Computed values

| compound | symmetry | method | L* value | a* coordinate in CIELAB color space | colour coordinate b* | C* (CIELAB color) |
|---|---|---|---|---|---|---|
| Zr2Rh3In | #164 | r²SCAN | 71 | 0.00 | -5 | 5 |